DFT results

ZnGeN₂ in P2₁/c / PBEsol / enthalpy of formation -0.25 eV per atom
Hg₂SSe in P3m1 / r²SCAN / ρ 7.616 g cm⁻³ / avg. NN distance rNN 2.600 angstrom / unit-cell edge length a 4.286 angstrom / lattice parameter c 7.021 angstrom / average of the 4 shortest interatomic distances from the Hg site 2.628 angstrom
spinel Al₂CdO₄ in Fd-3m / PBE / theoretical lowest direct bandgap 2.674 eV
SnPbS₂ in Cm, biaxially strained by -4.5% in the (010) plane / PBEsol / mean atomic volume 23.4 Å³ per atom
InScO₃ in R3c / r²SCAN / mean atomic volume 12.3 Å³ per atom
cubic WO₃, biaxially strained by -3% in the (110) plane / LDA / theoretical lowest direct bandgap 1.394 eV [experiment: unstrained WO3 (P21/c): smallest direct gap = 3.5 eV (direct optical gap, photoelectrochemical)]
FeCu₆GeS₈ in F-43m / PET-OMat-S (machine-learned potential) / mean atomic volume 18.0 Å³ per atom
GaIn₃N₃As in P3m1, biaxially strained by +2% in the (11-20) plane / PBEsol / mean atomic volume 17.3 Å³ per atom